Task: estimate the r2SCAN meta-GGA result for a neutral tin self-interstitial (Sn<sub>i</sub>) in K<sub>2</sub>TaSnO<sub>6</sub> in Fm-3m, #225 (pure-element reservoirs, 30-atom supercell) (remark: doubtful: it includes the strain energy of another functional's geometry).
Answer: defect formation energy 0.0 eV